Computed values

DFT-HSE06 run on Cu2InGaSe4 [I-42m], on the lattice of Cu2InGaS4 finished: computed E_g = 1.36 eV
DFT-r2SCAN run on magnesium lead selenide Mg3PbSe4 [Pmmm, No. 47] finished: average volume per atom = 23.1 Å^3/atom